Calculated properties

Task: estimate the HISS result for an O vacancy near the interface of monoclinic HfO₂(001) on amorphous SiO₂ (0.7 Å into the monoclinic HfO2 from interface 1) (remark: one site in one model; shallow levels aren't counted; the defect moves or rebonds away from this site; its rebonding leaves an atom further out short of a bond).
Answer: stable charge with the Fermi level at the CBM of monoclinic HfO2 -2 e